DFT results

Y2Ti3MnAl4C2 (space group Fmmm)
functional: MACE-MPA-0 (machine-learned potential)
remark: not the ground state
formation energy per atom: -0.38 eV/atom

Co2Ni2AsP (space group Imma)
functional: r2SCAN meta-GGA
remark: doubtful: the average over energy may be far from the value at the Fermi level itself, and can even change the other way
density of states within about 0.4 eV of the Fermi energy: 0.398 states/eV per atom

ZrAgAl (space group P6̄m2), +1.5% uniaxial strain along [0001]
functional: DFT (PBEsol)
remark: without LO-TO splitting
top zone-centre optical mode: 316 cm⁻¹

Zn₄Te₃O (space group P4̄3m)
functional: DFT (PBEsol)
formation energy per atom: -0.48 eV/atom